Formula & Space group & Functional & Result \\
\hline
In$_{2}$La$_{2}$Pd & C2/m & r²SCAN & ε″ (interband, 0.5 eV) 52; ε″ (interband, 0.75 eV) 38; ε″ (interband, 1 eV) 34; ε″ (interband, 1.25 eV) 24; ε″ (interband, 1.5 eV) 19; ε″ (interband, 2 eV) 16 \\
Fr$_{2}$I$_{4}$Ni & P2$_{1}$/m & r2SCAN+U+rVV10 & energy above the convex hull 26 meV atom⁻¹; D$_{calc}$ 5.22 g/cm^3; E$_{form}$ (SOC) -1.085 eV/atom \\